DFT results

| Crystal | Symmetry | Theory | Remark | Calculated energy band gap [eV] |
|---|---|---|---|---|
| HoBeSi | P63/mmc | r2SCAN | 4f levels left out | 0.00 |